Calculated properties

Within LAK with a full core hole on r2SCAN geometries, an O atom (of a hydroxyl; neighbours In at 2.21 Å (which has 6 O), In at 2.25 Å (5 O); H at 0.977 Å; 0.98 Å from the defect) at interstitial H (charge +1; as a hydroxyl; nearest metals Ga at 2.4 Å, In at 2.6 Å, In at 2.7 Å, In at 2.9 Å and In at 3.0 Å) in a-In–Ga–Zn–O with cation ratio In:Ga:Zn = 1:2:1 (broadening width 1 eV, energies corrected to reproduce the experimental peak in ZnO) (remark: not checked against measurements; a learned potential made the glass) is found to have a σ_peak (O K-edge absorption, 1st of 2 peaks) of 1.08 Mb and a σ_abs at O K-edge peak 2 of 2 of 1.00 Mb. gaseous Zr(OMe)4 was studied in PBE0-D3(BJ), where its d_Zr-O (central atom-ligand bond) equals 1.925 angstrom, its q_IAO of the central Zr equals 1.61 e and its Bader partial charge on the Zr centre equals 2.65 e. Within TASK, an O vacancy decorated with H and F near the interface of amorphous HfO2 on amorphous InGaZn4O7 (distance from interface 1 into the amorphous InGaZn4O7: 0.6 Å) (remark: one site in one model; one charge is only metastable; the same calculation in HSE06 missed its lab check) is found to have a thermodynamic charge-state transition energy (+2/+1) measured from the valence band top of amorphous InGaZn4O7 of 4.45 eV. A full inhibitor layer of (dimethylamino)dimethyl(octyl)silane (bound by SiMe2(nOct)(NMe2) → SiC11H26N* + CH3*) on clean W(110) surface (lateral cell area 1.48 nm², 1.3 molecules per square nanometre) was studied in rev-vdW-DF2//r2SCAN+rVV10 (remark: r2SCAN+rVV10 missed its lab check on layers' densities and losses; this form may be reached only by further steps), where its mean reaction energy per molecule equals -2.80 eV and its reaction energy of putting back the most weakly held molecule equals -2.47 eV. Within HSE06, Ni adatom defect on a suspended 1T-HfS2 monolayer (remark: such sites, shapes and spins missed their lab check) is found to have a vertical distance of Ni above the outermost atomic plane, charge +1 of 0.65 angstrom, a q_Bader(Ni), charge state +1 of 0.55 e, a net magnetic moment from spin at q = 0 of 0.0 μ_B, a nearest-neighbour Ni–S distance in charge state 0 of 2.17 angstrom, a vertical distance of Ni above the outermost atomic plane, charge 0 of 0.36 angstrom and a q_Bader(Ni), charge state 0 of 0.16 e. The band of the wag of SiH2 bonded to two Si (one mode per cell) at the reacting site after the step SiH2(g) → SiH2* (at the two atoms of one dimer (bare Si and bare Si)) on bare Si(001) slab with the (2×1) reconstruction (2.4 nm² per periodic cell) was studied in PBEsol (remark: the product may have lower forms), where its ω_harm equals 528 cm^-1. Within HSE06 on r2SCAN geometries, an O atom (bonded to 3 In and 1 Zn at 1.99 to 2.33 Å) in a-In–Ga–Zn–O with cation ratio In:Ga:Zn = 3:1:1 (quenched sample no. 3, free of defects) (remark: such values missed their lab check; a learned potential made the glass) is found to have a ¹⁷O quadrupole coupling C_Q (eQV_zz/h) of -3.24 MHz. Within PBE0-D3(BJ), gaseous Pd(dmp)2 (dmp: 3-dimethylaminopropyl) is found to have a molecular dipole moment of 4.54 D, a HOMO energy level of -4.99 eV, a calculated frontier orbital energy gap of 4.65 eV, a zero-point vibrational correction of 885.6 kJ mol⁻¹, a S°(298 K) of 512 J/(mol K) and a harmonic frequency of the strongest IR band of 2987 cm^-1. Within r2SCAN ΔSCF on r2SCAN+rVV10 geometries, a C atom (in C4H10AlO; bonded to 3 H and Al) of reacted AlMe2(OiPr) (split into C4H10AlO (on Ru) and CH3 (on Ru)) on clean Ru(0001) surface (areal coverage of 0.99 per square nanometer) (remark: its lab check passed, but had no case like this; other products may be lower) is found to have a C 1s core-level binding energy (CLBE, Fermi-level reference, aligned to one measured peak) of 283.32 eV. SiCl4 adsorbate on NH2-modified α-cristobalite SiO2(101) (NH2: 4.9 nm⁻²) (molecular adsorption, coverage 0.61 nm⁻²) was studied in HSE06-D3//r2SCAN+rVV10 (remark: not checked against measurements; the surface is metastable, as it has a lower form), where its E_slab+ads − E_slab − E_ads,free equals -0.65 eV. Within LDA on r2SCAN+rVV10 geometries, a free-standing Hf0.5Zr0.5O2 slab (parent phase: tetragonal P42/nmc, orientation: (101), cation layers: 5) (cations ordered in alternating Hf and Zr planes, 1 H2O added to each face of the 45 Å² surface cell, Miller indices for a 3.6 × 3.6 × 5.2 Å cell) (remark: not checked against measurements; sensitive to the arrangement of H) is found to have an abs. face-to-face vacuum-level offset of 0.04 eV. aqueous [WF4(OH)(H2O)] (octahedral, doublet) was studied in ωB97M-V/SMD//B3LYP-D4 with no outer waters, where its net atomic charge of tungsten from intrinsic atomic orbitals equals 2.18 e, its mean IAO partial charge on the F ligands equals -0.56 e, its net IAO charge on coordinated hydroxide equals -0.19 e, its net IAO charge on the coordinated water molecule equals 0.24 e, its partial charge on the most positive H atom from intrinsic atomic orbital analysis equals 0.463 e and its atomic spin population of tungsten equals 0.89. An N atom (bonded to 2 C and Ti, and to Si of the surface) of intact adsorbed Ti(NMe2)4 on amorphous Si3N4 with NH2 and NH surface densities of 4.3 and 4.3 nm⁻², respectively (areal coverage of 0.86 per square nanometer) was studied in r2SCAN ΔSCF on r2SCAN+rVV10 geometries (remark: not checked against measurements; one small patch, and a learned potential made the glass; the surface is metastable, as it has a lower form; partly dissociated, with a bond stretched by over 18%; a bond of the surface opens), where its ΔBE(N 1s) vs. N bonded to 2 C and Ti in Ti(NMe2)4(g) equals 0.58 eV, its initial-state part of the N 1s shift (relative to N bonded to 2 C and Ti in gaseous Ti(NMe2)4) equals 1.41 eV and its final-state (screening) part of the N 1s shift (relative to N bonded to 2 C and Ti in gaseous Ti(NMe2)4) equals -0.83 eV. As(OEt)3 adsorbed on hydroxylated α-Al2O3(0001), with 15.3 bridging OH per nm² (molecular adsorption, coverage 0.73 nm⁻²) was studied in r2SCAN+rVV10 (remark: not checked against measurements), where its E_slab+ads − E_slab − E_ads,free equals -1.11 eV. Ag migration by the interstitial mechanism in β-Ga2O3 (C2/m) (path: the lowest for long-range travel along one line, charge +1) was studied in r²SCAN (remark: not checked against measurements), where its lowest eigenvalue of the saddle-point elastic dipole tensor relative to the orientation-averaged ground state (positive for lattice expansion) equals -1.9 eV, its second-largest eigenvalue of the migration dipole tensor P_sad − ⟨Pgs⟩, ground state averaged over its orientations, positive sign for dilation equals 0.1 eV and its maximum eigenvalue of the elastic dipole difference P_saddle − ⟨Pgs⟩, with ⟨ ⟩ the average over orientations (positive = expansive) equals 0.4 eV. aqueous Si-Si bond oxidation with H2O2 as the oxidant in the Si(GeH3)(SiH3)(OH)-SiH3 cluster used to model SiGe (3 additional explicit water molecules, 1 M etchant, stepwise oxidation) was studied in r2SCAN-D4/SMD//B3LYP-D4 (remark: this method missed its lab check; the change with temperature is unreliable), where its log₁₀(k_TST/s⁻¹) per bond (80 °C, [etchant] = 1 M) equals 2.0.